When the reaction SiH2Cl2(g) → SiHCl2* + H* (dissociative adsorption) at neighbouring atoms of two dimers in one row (bare Si and bare Si) on 2×1 reconstruction of the clean Si(001) surface (lateral cell area of 2.36 nm²) is calculated with transition-state theory on HSE06-D3(BJ)//r2SCAN+rVV10 (remark: r2SCAN+rVV10 missed its lab check on barriers; the path was followed in a higher electronic state), the log₁₀ of the first-order rate constant for reaction from the adsorbed state, in s⁻¹, at 400 °C is 8.6 and the log₁₀ of the first-order rate constant for reaction from the adsorbed state, in s⁻¹, at 600 °C is 9.4.

When ligand exchange in water ([Pt(NO3)(H2O)3]⁺ + NO3⁻ ⇄ [Pt(NO3)2(H2O)2] + H2O) (ligand, in any protonation state: nitrate) is calculated with ωB97M-V/C-PCM//B3LYP-D4 with no outer waters (remark: the same calculation in ωB97M-V/SMD missed its lab check), the log10 of the stability constant at 25 °C is 6.7.

When chd adsorbed on Ir(100) (chd: 1,3-cyclohexadiene) is calculated with rev-vdW-DF2 (remark: this method missed its lab check), the chemisorption or physisorption energy (negative if bound) is -2.98 eV and the E_form using CH4 gas and H2 gas as references is 3.57 eV.

When a surface Ti atom (bonded to 5 N, and to C of the adsorbate; 0.1 Å below the adsorbate-free surface's top heavy atom) beside intact adsorbed CF2 on clean TiN(100) (adsorbed at a surface density of 0.86 × 10¹⁴ per cm²) is calculated with r2SCAN ΔSCF on r2SCAN+rVV10 geometries (remark: its lab check passed, but had no case like this; its calibration, in a metal, may not carry over), the BE(Ti 2p3/2) relative to the Fermi edge with single-line experimental calibration is 454.84 eV.

When Cl on O's site next to N on O's site in β-Ga2O3 (C2/m) (charge +1, spin 1/2, on the O site with 3 Ga at a mean 1.91 Å and the O site with 3 Ga at a mean 1.87 Å, about C1 symmetry, nucleus: O with 3 Ga at 1.80 to 1.95 Å, 2.97 Å from the atom with the most spin) is calculated with HSE06, the isotropic part of the ¹⁷O hyperfine tensor is -4.45 MHz, the ¹⁷O dipolar hyperfine coupling T (A∥ = a_iso + 2T) is -3.48 MHz, the ¹⁷O quadrupole coupling constant is 6.38 MHz, the EFG asymmetry parameter η is 0.22, the spin density integrated over the atom's Voronoi cell is 0.019 electrons and the integrated s spin density inside the atomic PAW sphere is 0.001 electrons.

We ran B2GP-PLYP-D3(BJ)//ωB97X-D3(BJ) on the gas-phase dissociative ionization e⁻ + NbCl4(OSiMe3) → NbCl3(OSiMe3)⁺ + Cl + 2 e⁻ (remark: not checked against measurements) and found that its thermochemical threshold at 0 K is 9.94 eV.

When the Mn-Li pair (Mn_Ga–Li_i) in GaN (charge 0, spin 5/2, about Cs symmetry, nucleus: Mn with 4 N at 1.99 to 2.15 Å and 1 Li at 2.31 Å, part of the defect and with the most spin) is calculated with r2SCAN on HSE06 geometries (remark: transition-metal guests' couplings missed their lab check; the orbital term is left out, and may be large), the ⁵⁵Mn isotropic hyperfine coupling constant is -53.9 MHz and the axial hyperfine constant b(⁵⁵Mn) (A∥ = A_iso + 2b) is -0.50 MHz.

We ran HSE06 on r2SCAN geometries on a Zn atom (bonded to 4 O; to 5 O without the defect; 2.10 Å from the defect) at an O vacancy (charge 0; the missing O was bonded to 1 In and 3 Zn; nearest metals In at 1.7 Å, Zn at 1.8 Å, Zn at 2.1 Å, Zn at 2.5 Å and In at 3.3 Å) in amorphous indium-zinc oxide (1:3 In:Zn) (remark: such values missed their lab check; a learned potential made the glass; it may ionize in a larger cell) and found that its C_Q (e²qQ/h) of ⁶⁷Zn is -20.7 MHz.